Simulation summary

α-cristobalite SiO2(101) with 4.9 single Si-OH groups per nm², reaction O-Hf(C5H5)(NMe2)2* + MeOH → O-Hf(C5H5)(NMe2)(OMe)* + HNMe2 (co-reactant's ligand exchange; following O-H* + HfCp(NMe2)3 → O-Hf(C5H5)(NMe2)2* + HNMe2; the grafted Hf is bonded to one O of the surface), 1.63 nm² cell by ωB97M-V//r²SCAN+rVV10 (remark: r2SCAN+rVV10 missed its lab check on barriers; a higher saddle may lie on the way; a lower path may exist; the saddle covers only part of the step) -> transition-state energy relative to the adsorbed state 0.55 eV, transition state energy with respect to the isolated reactants -0.23 eV, reverse barrier from the adsorbed products 0.55 eV
(OH + H)/Si(100)-(2×1) at one pair per dimer with all OH along the same edge of the row, reaction O-H* + InMe3 → O-InMe2* + CH4 (first ligand exchange), 1.18 nm² cell by HSE06-D3(BJ)//r²SCAN+rVV10 (remark: r2SCAN+rVV10 missed its lab check on barriers) -> transition-state energy above the adsorbed reactants 0.68 eV, ETS relative to the separated reactants -0.24 eV, reverse barrier from the adsorbed products 1.69 eV, overall energy barrier including desorption (largest rise from any state to a subsequent one) 0.68 eV
H/Si(001)-(2×1), reaction H* + H* → H2(g) (recombinative desorption) at facing atoms of two dimer rows (Si-H and Ge-H), 2.36 nm² cell by HSE06-D3(BJ)//r²SCAN+rVV10 with a ωB97M-V cluster correction (remark: r2SCAN+rVV10 missed its lab check on barriers; the path was followed in a higher electronic state) -> E_act 2.98 eV